UCs$_{2}$Se$_{3}$ (#12); r2SCAN+rVV10; electron density-of-states effective mass 12 m_0; conduction band effective density of states N$_{c}$ at 300 K 1e+21 cm⁻³; energy of the next same-spin conduction band above the lowest conduction band 0.04 eV; effective mass of a hole (m*$_{h}$) 10 m_0; effective hole mass for density of states calculations 9.2 m_0; effective DOS N$_{v}$ (T = 300 K) 7e+20 cm⁻³
NbCu$_{2}$SmSr$_{2}$O$_{8}$ (#140); DFT (r2SCAN); electron density-of-states effective mass 1.7 m_0; conduction band effective density of states N$_{c}$ at 300 K 5.6e+19 cm⁻³; energy of the next same-spin conduction band above the lowest conduction band 0.03 eV; effective mass of a hole (m*$_{h}$) 0.63 m_0; effective hole mass for density of states calculations 3.3 m_0; effective DOS N$_{v}$ (T = 300 K) 1.5e+20 cm⁻³
spinel Cr$_{2}$ZnO$_{4}$; r2SCAN+U; electron density-of-states effective mass 1.2 m_0; conduction band effective density of states N$_{c}$ at 300 K 3.3e+19 cm⁻³; energy of the next same-spin conduction band above the lowest conduction band 0.05 eV; effective mass of a hole (m*$_{h}$) 3.9 m_0; effective hole mass for density of states calculations 4.7 m_0; effective DOS N$_{v}$ (T = 300 K) 2.6e+20 cm⁻³
Cs3TbDy2Se6 (C2/m); r2SCAN+rVV10; electron density-of-states effective mass 1.1 m_0; conduction band effective density of states N$_{c}$ at 300 K 3.1e+19 cm⁻³; E$_{CB2}$ − E$_{CB1}$ 0.49 eV; effective mass of a hole (m*$_{h}$) 0.76 m_0; effective hole mass for density of states calculations 1.5 m_0; effective DOS N$_{v}$ (T = 300 K) 4.5e+19 cm⁻³
ScNiCsBr$_{6}$ (#149); r2SCAN+U+rVV10; electron density-of-states effective mass 12 m_0; conduction band effective density of states N$_{c}$ at 300 K 1.1e+21 cm⁻³; energy of the next same-spin conduction band above the lowest conduction band 0.00 eV; opposite-spin CB edge relative to the overall CB minimum 0.58 eV; effective mass of a hole (m*$_{h}$) 3.4 m_0; effective hole mass for density of states calculations 5.0 m_0
C$_{20}$H$_{24}$N$_{2}$O$_{6}$ (#2); r2SCAN+rVV10; electron density-of-states effective mass 2.3 m_0; conduction band effective density of states N$_{c}$ at 300 K 8.6e+19 cm⁻³; E$_{CB2}$ − E$_{CB1}$ 1.25 eV; effective mass of a hole (m*$_{h}$) 6.7 m_0; effective hole mass for density of states calculations 7.0 m_0; effective DOS N$_{v}$ (T = 300 K) 4.6e+20 cm⁻³
BaS$_{4}$O$_{13}$ (#15); DFT (r2SCAN); electron density-of-states effective mass 0.85 m_0; conduction band effective density of states N$_{c}$ at 300 K 2e+19 cm⁻³; E$_{CB2}$ − E$_{CB1}$ 0.30 eV; effective mass of a hole (m*$_{h}$) 20 m_0; effective hole mass for density of states calculations 19 m_0; effective DOS N$_{v}$ (T = 300 K) 2.1e+21 cm⁻³
YZr4O9 (P1); DFT (r2SCAN); electron density-of-states effective mass 2.3 m_0; conduction band effective density of states N$_{c}$ at 300 K 9e+19 cm⁻³; energy of the next same-spin conduction band above the lowest conduction band 0.21 eV; opposite-spin CB edge relative to the overall CB minimum 0.06 eV; effective mass of a hole (m*$_{h}$) 4.4 m_0; effective hole mass for density of states calculations 3.3 m_0
PuTm$_{2}$Rb$_{2}$S$_{6}$ (#12); r2SCAN+rVV10; electron density-of-states effective mass 15 m_0; conduction band effective density of states N$_{c}$ at 300 K 1.5e+21 cm⁻³; energy of the next same-spin conduction band above the lowest conduction band 0.19 eV; effective mass of a hole (m*$_{h}$) 2.1 m_0; effective hole mass for density of states calculations 3.0 m_0; effective DOS N$_{v}$ (T = 300 K) 1.3e+20 cm⁻³
SrYO$_{4}$B (#62); DFT (r2SCAN); electron density-of-states effective mass 0.57 m_0; conduction band effective density of states N$_{c}$ at 300 K 1.1e+19 cm⁻³; E$_{CB2}$ − E$_{CB1}$ 0.22 eV; effective mass of a hole (m*$_{h}$) 4.0 m_0; effective hole mass for density of states calculations 6.8 m_0; effective DOS N$_{v}$ (T = 300 K) 4.4e+20 cm⁻³
MoNbKO$_{6}$ (#143); DFT (r2SCAN); electron density-of-states effective mass 14 m_0; conduction band effective density of states N$_{c}$ at 300 K 1.3e+21 cm⁻³; E$_{CB2}$ − E$_{CB1}$ 0.11 eV; effective mass of a hole (m*$_{h}$) 9.7 m_0; effective hole mass for density of states calculations 21 m_0; effective DOS N$_{v}$ (T = 300 K) 2.4e+21 cm⁻³
CuIrF6 (C2/c); DFT (r2SCAN); electron density-of-states effective mass 4.9 m_0; conduction band effective density of states N$_{c}$ at 300 K 2.7e+20 cm⁻³; energy of the next same-spin conduction band above the lowest conduction band 0.10 eV; opposite-spin CB edge relative to the overall CB minimum 2.39 eV; effective mass of a hole (m*$_{h}$) 8.9 m_0; effective hole mass for density of states calculations 13 m_0
H$_{5}$BNCl (#36); r2SCAN+rVV10; electron density-of-states effective mass 2.6 m_0; conduction band effective density of states N$_{c}$ at 300 K 1.1e+20 cm⁻³; E$_{CB2}$ − E$_{CB1}$ 0.00 eV; effective mass of a hole (m*$_{h}$) 2.0 m_0; effective hole mass for density of states calculations 4.3 m_0; effective DOS N$_{v}$ (T = 300 K) 2.2e+20 cm⁻³
Bi3ScCr2O12 (C2/c); DFT (r2SCAN); electron density-of-states effective mass 2.5 m_0; conduction band effective density of states N$_{c}$ at 300 K 9.6e+19 cm⁻³; E$_{CB2}$ − E$_{CB1}$ 0.08 eV; effective mass of a hole (m*$_{h}$) 2.0 m_0; effective hole mass for density of states calculations 2.8 m_0; effective DOS N$_{v}$ (T = 300 K) 1.2e+20 cm⁻³
Hf$_{2}$Li$_{6}$O$_{7}$ (#15); DFT (r2SCAN); electron density-of-states effective mass 1.1 m_0; conduction band effective density of states N$_{c}$ at 300 K 2.7e+19 cm⁻³; E$_{CB2}$ − E$_{CB1}$ 0.00 eV; effective mass of a hole (m*$_{h}$) 2.0 m_0; effective hole mass for density of states calculations 2.3 m_0; effective DOS N$_{v}$ (T = 300 K) 8.9e+19 cm⁻³
NASICON-type NaHf$_{2}$As$_{3}$O$_{12}$; DFT (r2SCAN); electron density-of-states effective mass 0.55 m_0; conduction band effective density of states N$_{c}$ at 300 K 1e+19 cm⁻³; E$_{CB2}$ − E$_{CB1}$ 0.16 eV; effective mass of a hole (m*$_{h}$) 2.4 m_0; effective hole mass for density of states calculations 2.8 m_0; effective DOS N$_{v}$ (T = 300 K) 1.2e+20 cm⁻³
BiY$_{3}$Tl$_{4}$S$_{8}$ (#166); r2SCAN+rVV10; electron density-of-states effective mass 0.68 m_0; conduction band effective density of states N$_{c}$ at 300 K 1.4e+19 cm⁻³; E$_{CB2}$ − E$_{CB1}$ 0.00 eV; effective mass of a hole (m*$_{h}$) 0.40 m_0; effective hole mass for density of states calculations 0.42 m_0; effective DOS N$_{v}$ (T = 300 K) 6.9e+18 cm⁻³
ScY$_{2}$Tl$_{3}$S$_{6}$ (#12); r2SCAN+rVV10; electron density-of-states effective mass 1.6 m_0; conduction band effective density of states N$_{c}$ at 300 K 5e+19 cm⁻³; E$_{CB2}$ − E$_{CB1}$ 0.12 eV; effective mass of a hole (m*$_{h}$) 0.36 m_0; effective hole mass for density of states calculations 0.41 m_0; effective DOS N$_{v}$ (T = 300 K) 6.7e+18 cm⁻³
Ti$_{4}$K$_{2}$O$_{9}$ (#12); DFT (r2SCAN); electron density-of-states effective mass 5.8 m_0; conduction band effective density of states N$_{c}$ at 300 K 3.5e+20 cm⁻³; E$_{CB2}$ − E$_{CB1}$ 0.06 eV; effective mass of a hole (m*$_{h}$) 13 m_0; effective hole mass for density of states calculations 12 m_0; effective DOS N$_{v}$ (T = 300 K) 1e+21 cm⁻³
GeBrF (#11); r2SCAN+rVV10; electron density-of-states effective mass 0.64 m_0; conduction band effective density of states N$_{c}$ at 300 K 1.3e+19 cm⁻³; E$_{CB2}$ − E$_{CB1}$ 0.62 eV; effective mass of a hole (m*$_{h}$) 0.92 m_0; effective hole mass for density of states calculations 3.7 m_0; effective DOS N$_{v}$ (T = 300 K) 1.8e+20 cm⁻³
SrCs$_{4}$Cl$_{6}$ (#167); r2SCAN+rVV10; electron density-of-states effective mass 0.45 m_0; conduction band effective density of states N$_{c}$ at 300 K 7.7e+18 cm⁻³; E$_{CB2}$ − E$_{CB1}$ 0.61 eV; effective mass of a hole (m*$_{h}$) 21 m_0; effective hole mass for density of states calculations 17 m_0; effective DOS N$_{v}$ (T = 300 K) 1.8e+21 cm⁻³
Ba$_{4}$CaCu$_{2}$O$_{9}$C (#38); DFT (r2SCAN) (remark: Its Cu is formally divalent, but has no moment here. Opposed spins weren't tried, and may lie lower and have a far wider gap, so this state and its values may be false); electron density-of-states effective mass 2.1 m_0; conduction band effective density of states N$_{c}$ at 300 K 7.5e+19 cm⁻³; E$_{CB2}$ − E$_{CB1}$ 2.50 eV; effective mass of a hole (m*$_{h}$) 5.1 m_0; effective hole mass for density of states calculations 6.1 m_0; effective DOS N$_{v}$ (T = 300 K) 3.8e+20 cm⁻³
Pd$_{2}$BaS$_{3}$ (#92); DFT (r2SCAN); electron density-of-states effective mass 3.5 m_0; conduction band effective density of states N$_{c}$ at 300 K 1.7e+20 cm⁻³; E$_{CB2}$ − E$_{CB1}$ 0.00 eV; effective mass of a hole (m*$_{h}$) 1.3 m_0; effective hole mass for density of states calculations 1.2 m_0; effective DOS N$_{v}$ (T = 300 K) 3.3e+19 cm⁻³
CsSn2VF8 (P-1); r2SCAN+U; electron density-of-states effective mass 15 m_0; conduction band effective density of states N$_{c}$ at 300 K 1.5e+21 cm⁻³; energy of the next same-spin conduction band above the lowest conduction band 1.36 eV; opposite-spin CB edge relative to the overall CB minimum 1.13 eV; effective mass of a hole (m*$_{h}$) 14 m_0; effective hole mass for density of states calculations 8.0 m_0
Tl3Pb2TaS6 (C2/m); r2SCAN+rVV10; electron density-of-states effective mass 3.1 m_0; conduction band effective density of states N$_{c}$ at 300 K 1.4e+20 cm⁻³; E$_{CB2}$ − E$_{CB1}$ 0.11 eV; effective mass of a hole (m*$_{h}$) 0.34 m_0; effective hole mass for density of states calculations 0.54 m_0; effective DOS N$_{v}$ (T = 300 K) 1e+19 cm⁻³
K$_{2}$FeF$_{5}$·H$_{2}$O (#15); r2SCAN+U; electron density-of-states effective mass 37 m_0; conduction band effective density of states N$_{c}$ at 300 K 5.8e+21 cm⁻³; energy of the next same-spin conduction band above the lowest conduction band 0.05 eV; effective mass of a hole (m*$_{h}$) 35 m_0; effective hole mass for density of states calculations 17 m_0; effective DOS N$_{v}$ (T = 300 K) 1.8e+21 cm⁻³
AlAg$_{4}$F$_{7}$ (#12); DFT (r2SCAN); electron density-of-states effective mass 0.53 m_0; conduction band effective density of states N$_{c}$ at 300 K 9.5e+18 cm⁻³; E$_{CB2}$ − E$_{CB1}$ 2.27 eV; effective mass of a hole (m*$_{h}$) 5.1 m_0; effective hole mass for density of states calculations 15 m_0; effective DOS N$_{v}$ (T = 300 K) 1.4e+21 cm⁻³
Ga$_{4}$HgAs$_{4}$Se (#160); r2SCAN+rVV10; electron density-of-states effective mass 0.046 m_0; conduction band effective density of states N$_{c}$ at 300 K 2.4e+17 cm⁻³; E$_{CB2}$ − E$_{CB1}$ 0.53 eV; effective mass of a hole (m*$_{h}$) 0.44 m_0; effective hole mass for density of states calculations 1.1 m_0; effective DOS N$_{v}$ (T = 300 K) 2.7e+19 cm⁻³
LiGeSbF$_{6}$ (#143); r2SCAN+rVV10; electron density-of-states effective mass 3.8 m_0; conduction band effective density of states N$_{c}$ at 300 K 1.9e+20 cm⁻³; E$_{CB2}$ − E$_{CB1}$ 0.50 eV; effective mass of a hole (m*$_{h}$) 7.0 m_0; effective hole mass for density of states calculations 11 m_0; effective DOS N$_{v}$ (T = 300 K) 8.6e+20 cm⁻³
Al$_{2}$MgTe$_{2}$Se$_{2}$ (#1); r2SCAN+rVV10; electron density-of-states effective mass 0.62 m_0; conduction band effective density of states N$_{c}$ at 300 K 1.2e+19 cm⁻³; E$_{CB2}$ − E$_{CB1}$ 0.02 eV; effective mass of a hole (m*$_{h}$) 1.2 m_0; effective hole mass for density of states calculations 2.8 m_0; effective DOS N$_{v}$ (T = 300 K) 1.2e+20 cm⁻³
NpSr$_{2}$KBr$_{8}$ (#10); r2SCAN+rVV10; electron density-of-states effective mass 17 m_0; conduction band effective density of states N$_{c}$ at 300 K 1.8e+21 cm⁻³; energy of the next same-spin conduction band above the lowest conduction band 0.10 eV; opposite-spin CB edge relative to the overall CB minimum 0.79 eV; effective mass of a hole (m*$_{h}$) 25 m_0; effective hole mass for density of states calculations 7.2 m_0
KBC$_{9}$N$_{3}$F$_{5}$ (#14); DFT (r2SCAN); electron density-of-states effective mass 1.4 m_0; conduction band effective density of states N$_{c}$ at 300 K 4.2e+19 cm⁻³; E$_{CB2}$ − E$_{CB1}$ 0.07 eV; effective hole mass for density of states calculations 18 m_0; effective DOS N$_{v}$ (T = 300 K) 1.9e+21 cm⁻³; energy spacing of the two uppermost valence bands 0.00 eV